low-density amorphous InGaZnO$_{4}$ (5.53 g/cm³), O atom (neighbours In at 2.09 Å (which has 6 O), In at 2.09 Å (6 O), In at 2.16 Å (6 O)), sample 3, generated by quenching, no defect introduced, smeared by 1 eV, energy axis anchored to the peak position measured for ZnO by r2SCAN with a full core hole (remark: such values missed their lab check; a learned potential made the glass) => O K-edge onset energy (σ = 0.25 Mb) 531.35 eV, centroid energy of the O K-edge absorption spectrum between 528 and 548 eV 538.22 eV, O K-edge XANES peak energy (peak 1 of 3) 533.2 eV, photon energy of O K-edge absorption peak 2 of 3 538.6 eV, position of the 3rd of 3 oxygen K-edge X-ray absorption peaks 546.8 eV